Computed values

monoclinic MoReTe4 in #8 by DFT (PBEsol) (remark: doubtful: it includes the strain energy of another functional's geometry) => E_f -0.02 eV atom⁻¹